{"compound": "Ga1 Pt2 Sr3", "space_group": "Pnma, orthorhombic", "system": "(102) facet", "method": "DFT-r2SCAN", "E_vac − EF [eV]": 2.6}
{"compound": "Hf3SiO8", "space_group": "I-42m", "method": "G0W0@r²SCAN (with r²SCAN's spin-orbit coupling added)", "calculated spin-orbit-corrected G0W0 minimum direct gap [eV]": 7.16, "calculated G0W0+SOC direct–fundamental gap difference [eV]": 0.26}
{"compound": "pyrite-type PtN2", "system": "Na interstitial (Na(i))", "method": "DFT-r2SCAN", "Na binding energy (one added atom) [eV]": -8.01, "insertion voltage V_ins (one Na atom added) [V]": -8.01, "effective volume of one added sodium atom [Å3]": 18.3, "change in total magnetic moment of the cell on adding one Na atom [μB]": 0.00}
{"compound": "Mg5 Pd3", "space_group": "I4/mcm, tetragonal", "system": "(211) facet", "method": "r²SCAN+rVV10", "E_surf [J m⁻²]": 1.2}
{"compound": "Ir2 O12 Y5", "space_group": "C2/m, monoclinic", "system": "(10-1) facet", "method": "r²SCAN+rVV10", "E_surf [J m⁻²]": 1.5}
{"compound": "Bi1 Ge1 Na1 Te3", "space_group": "P3m1, trigonal", "method": "r²SCAN+rVV10", "B0 [GPa]": 36}
{"compound": "Nb1 Ta4 V3", "space_group": "Pmmm, orthorhombic", "method": "DFT-r2SCAN", "mean atomic volume [Å³/atom]": 17}
{"compound": "Cu6 Pb1 Sn1", "space_group": "Pmm2, orthorhombic", "method": "DFT-r2SCAN", "B0 [GPa]": 104}
{"compound": "Nd3GaC3", "space_group": "P63/m", "method": "r²SCAN+D4", "B0 [GPa]": 101}
{"compound": "LiScGeO4", "space_group": "Pnma", "method": "DFT-r2SCAN", "heat of formation [eV atom⁻¹]": -2.7}
{"compound": "La2MgTiO6", "space_group": "P21/c", "system": "(010) surface", "method": "the study of adsorption in HSE06 (starting from r²SCAN's structures)", "E_ads of OH (HSE06) [eV]": 1.21}
{"compound": "Rh3 Sm2 Zn1", "space_group": "R-3m, rhombohedral", "method": "DFT-r2SCAN", "ρ [g cm⁻³]": 10.36, "decomposition energy (negative if stable) [meV/atom]": -16, "electronic density of states at the Fermi level N(EF) [per eV per atom]": 0.58}
{"compound": "Ge1 Ni1 Sc1", "space_group": "Pnma, orthorhombic", "method": "DFT-r2SCAN", "mean atomic volume [Å³/atom]": 15}
{"compound": "RuCdIn2", "space_group": "P42/mnm", "method": "r²SCAN+rVV10", "ρ [g cm⁻³]": 8.42, "decomposition energy (negative if stable) [meV/atom]": 56, "E_coh [eV atom⁻¹]": 3.43, "electronic density of states at the Fermi level N(EF) [per eV per atom]": 0.47}
{"compound": "C4 Hf8 N3", "space_group": "C2/m, monoclinic", "method": "DFT-r2SCAN", "modulus of elasticity in shear [GPa]": 171, "elastic modulus (E) [GPa]": 414}
{"compound": "Ca1 Cu3 Mn1 O12 Ru3", "space_group": "R-3, rhombohedral", "system": "(10-11) facet", "method": "DFT-r2SCAN", "remark": "on the first side of (10−11), O next to Mn, H to Cu and O", "r2SCAN E_act for H2O_ads dissociation [eV]": 0.04, "r2SCAN saddle-point energy for H2O dissociation [eV]": -0.91}